First-principles data

crystal; symmetry; method; highest polar longitudinal frequency [cm-1]
orthorhombic BiAlO3; Pcca; DFT (r2SCAN); 842
hexagonal Sr7H12Br2; P-6; DFT (r2SCAN); 1064
arsenopyrite-type FeAsTe; -; DFT (r2SCAN); 353
monoclinic MgFeCr4O8; Cm; r2SCAN+U and HSE06; 726